{"formula": "gaseous ScCl3(PH3)", "case": "name: trichloro(phosphine)scandium", "xc": "binary-encounter-Bethe (BEB) theory on G0W0 levels//ωB97X-D3(BJ)", "remark": "not checked against measurements", "electron-impact TICS at 100 eV [Å²]": 17.8, "electron-impact TICS at 200 eV [Å²]": 13.6, "electron-impact TICS at 500 eV [Å²]": 7.75, "electron-impact TICS at 1000 eV [Å²]": 4.64}
{"formula": "gaseous RhFCl", "case": "name: chlorofluororhodium", "xc": "binary-encounter-Bethe (BEB) theory on G0W0 levels//ωB97X-D3(BJ)", "remark": "not checked against measurements", "electron-impact TICS at 100 eV [Å²]": 9.82, "electron-impact TICS at 200 eV [Å²]": 8.25, "electron-impact TICS at 500 eV [Å²]": 5.09, "electron-impact TICS at 1000 eV [Å²]": 3.15}